DFT results

r2SCAN ΔSCF on r2SCAN+rVV10 geometries gives a surface Ta atom (bonded to 10 Ta, and to Si of the adsorbate; 0.1 Å above the adsorbate-free surface's top heavy atom) beside reacted SiH3(NiPr2) (split into C6H14NSi (on Ta) and 3 × H (on Ta)) on uncovered (110) face of tantalum (adsorption density 0.81 nm⁻²) (remark: its lab check passed, but had no case like this; other products may be lower) a core-level Ta 4f7/2 binding energy (from the Fermi level, calibrated to one measured line) of 22.07 eV, a core-level Ta 4f7/2 binding-energy shift (relative to the substrate's own line) of 0.51 eV, an initial-state part of the Ta 4f7/2 shift (relative to the substrate's own line) of 0.64 eV and a final-state (screening) part of the Ta 4f7/2 shift (relative to the substrate's own line) of -0.13 eV.